Computed values

Compound; Functional; Remark; Result
ZrO₂(111) [Fm3̄m] covered by V₂AlC(0001) [P6₃/mmc], fit 2; r2SCAN+rVV10 with HSE06 band edges; this method failed a lab check: a barrier's change between two metals on one substrate; "electron injection barrier 0.891 eV; hole injection barrier 4.10 eV"
ZnS/ZnSe heterojunction, coherently strained to (110)-oriented ZnS₀.₅Se₀.₅; HSE06+SOC; -; "Ec(ZnSe) - Ec(ZnS) 0.0406 eV; Ev(ZnS) - Ev(ZnSe) -0.761 eV; calculated band gap of ZnS 3.05 eV; calculated band gap of ZnSe 2.33 eV"
LuNiSb(110) [F4̄3m] with a Cu₂SnTe₃(010) [Imm2] overlayer; r2SCAN+rVV10; -; "minimum interfacial distance 2.59 Å; interfacial dipole 0.690 eV"
YCo₅(112̄1) [P6/mmm] with a Sn(110) [I4₁/amd] overlayer; r2SCAN+rVV10; -; "work of separation W_sep 2.76 J m-2; minimum interfacial distance 2.65 Å; work function of Sn minus that of YCo₅ 0.463 eV"